Task: estimate the r²SCAN+rVV10 result for a vacuum-separated HfO2 (201) slab containing 3 cation planes and constructed from the antipolar orthorhombic structure (space group Pbca) (indices based on a 10.0 × 5.2 × 5.0 Å unit cell, bare surfaces) (remark: not checked against measurements; the film left that phase as it relaxed, and what it became depends on the search).
Answer: ⟨q_Bader⟩ of cations in cation layer 1 (surface layer = 1, average of both faces) 2.59 e and ⟨q_Bader⟩ of cations in cation layer 2 (surface layer = 1, average of both faces) 2.63 e

Task: estimate the r²SCAN+rVV10 result for a free-standing (111) film of 5 cation layers cut from monoclinic (P21/c) ZrO2 (with 2 H2O taken up on each face per 49 Å² cell) (remark: not checked against measurements).
Answer: ⟨q_Bader⟩ of cations in cation layer 1 (surface layer = 1, average of both faces) 2.67 e, ⟨q_Bader⟩ of cations in cation layer 2 (surface layer = 1, average of both faces) 2.67 e and ⟨q_Bader⟩ of cations in cation layer 3 (surface layer = 1, average of both faces) 2.67 e

Task: estimate the r²SCAN+rVV10 result for an unsupported (001) nanosheet comprising 2 cationic layers of orthorhombic Pca21-Hf0.5Zr0.5O2 (c-axis polarization, alternating hafnium and zirconium planes, uptake of 2 H2O per face, negative face gaining 1 H⁺ from the positive face, both per 26 Å² cell) (remark: not checked against measurements).
Answer: mean cation q_Bader (cation layer 1 from the +P face) 2.68 e and mean cation q_Bader (cation layer 2 from the +P face) 2.68 e

Q: What does r²SCAN+rVV10 give for a free-standing (001) film of 6 cation layers cut from anatase (I41/amd) TiO2 (2×2 cell, with 1 × (O replaced by 2 F) on each face per 57 Å² cell) (remark: not checked against measurements)?
A: The ⟨q_Bader⟩ of cations in cation layer 1 (surface layer = 1, average of both faces) is 2.32 e, the ⟨q_Bader⟩ of cations in cation layer 2 (surface layer = 1, average of both faces) is 2.36 e and the ⟨q_Bader⟩ of cations in cation layer 3 (surface layer = 1, average of both faces) is 2.36 e.